DFT results

Crystal	Symmetry	Case	Functional	Result
MgScAu4Zn2	R-3m	-	DFT (r2SCAN)	lattice constant a 4.574 Å; lattice constant c 22.49 Å
rhombohedral ordered Cd0.75Hg0.25S0.5Te0.5	R3m, No. 160	P atom occupying a S lattice site (P_S) (next to 4 Cd), 1/8 substitution	DFT (r2SCAN)	calculated widest gap near the Fermi level 0.290 eV; calculated gap between filled and empty levels 0.000 eV